Zr2SrBaO6 (P4/mmm) by SCAN (remark: doubtful: it includes the strain energy of another functional's geometry) -> formation energy -3.66 eV per atom